Calculated properties

Q: What does HSE06 give for the S_Si–Zn_Si pair in diamond cubic silicon (Fd-3m, cubic) (charge +1, spin 1/2, about Cs symmetry, nucleus: Zn with 3 Si at 2.34 to 2.41 Å and 1 S at 2.59 Å, part of the defect, 2.41 Å from the atom with the most spin) (remark: probably depends on the cell's size; the isotropic part lacks core polarization)?
A: The principal ⁶⁷Zn hyperfine value (smallest in size) is -2.79 MHz, the principal ⁶⁷Zn hyperfine value (middle in size) is -32.1 MHz and the principal ⁶⁷Zn hyperfine value (largest in size) is -35.2 MHz.